Calculated properties

r2SCAN+rVV10 gives atomic N adsorbed on bare anatase TiO2(001) (coverage 0.78 per nm²) (remark: the real surface's reconstruction is left out; the surface is metastable, as it has a lower form; a bond of the surface opens) a shortest bond length between an N atom of the adsorbate and an Ti atom of the surface of 1.87 Å and a shortest bond length between an N atom of the adsorbate and an O atom of the surface of 1.26 Å.